First-principles data

Hf5Ru6Al (space group Immm)
functional: r2SCAN
electronic DOS at the Fermi energy: 0.19 per eV per atom

NiPS (space group P21/c)
functional: r2SCAN
Ni magnetic moment: 0.68 μB
P magnetic moment: 0.04 μB
S magnetic moment: 0.08 μB

Mn3SiS2F6 (space group C2)
functional: r2SCAN+U
minimum silicon–fluorine bond distance d_min: 1.68 angstrom
minimum manganese–fluorine bond distance d_min: 2.16 angstrom
minimum manganese–sulfur bond distance d_min: 2.40 angstrom

sodium strontium orthoborate (space group P21/c)
functional: r2SCAN
enthalpy of formation: -2.76 eV/atom

NH4InBr4 (space group I41/a)
functional: r2SCAN
r²SCAN bandgap excluding SOC: 3.31 eV

Y3RhIn3Ge2 (space group P-62m)
functional: r2SCAN
cell volume per atom: 21.9 A^3/atom

ScHf2Co2 (space group P4/mbm)
functional: r2SCAN
electronic DOS at the Fermi energy: 0.93 per eV per atom

LiScBr4 (space group P2/m)
functional: r2SCAN+rVV10
cell volume per atom: 26.5 A^3/atom